Simulation summary

formula  case  method  remark  log10 of the uptake rate on Cu(111) over that on SiOCH (250 °C)  log10 of the uptake rate on Cu(111) over that on SiOCH (350 °C)
uncovered Cu(111) compared with a SiOCH surrogate, methylated amorphous SiO2 carrying 2.8 Si-bound CH3 and 1.4 OH per nm²  initial uptake of bis(ethylcyclopentadienyl)ruthenium after the inhibitor 1,3-dimethylimidazol-2-ylidene (100 Pa; a full layer wherever it stays), precursor supplied at 10 Pa  transition-state theory on rev-vdW-DF2//r²SCAN+rVV10 (no better than guessing on published processes)  this method missed its lab check on sticking probabilities; first steps on ideal surfaces, not a film's selectivity; one patch of a glass that a learned potential made; the slab may have a lower form; this approach missed its lab check on selectivity; uptake on Cu(111) is rough; uptake on SiOCH may be too high  -5.1  -4.8